First-principles data

Calculations on polar orthorhombic (Pca21) HfO2 with Al on 12.5% of the cation sites and compensating vacancies on 3.12% of the O sites ((001) film at 0% biaxial strain, one quasi-random Hf28Al4O62 cell, uniform polarization reversal with the polar and spacer layers swapping roles) with r²SCAN+rVV10 (remark: a more distorted form of the stress-free polar phase is lower) yield a mean anion–cation relative displacement of 0.330 Å and an effective anion charge averaged over the switching path of -1.95 e. With r²SCAN+rVV10, we obtain for HfO2:Gd (Pca2₁, 12.5% cation-site substitution, 3.12% of O sites vacant for charge balance) ((111) film with εxx = εyy = 0% in the film plane, one Hf28Gd4O62 SQS supercell, homogeneous reversal, former spacer layers carrying the polarization afterwards and former polar layers acting as spacers) a mean anion–cation relative displacement of 0.481 Å and an effective anion charge averaged over the switching path of -1.96 e.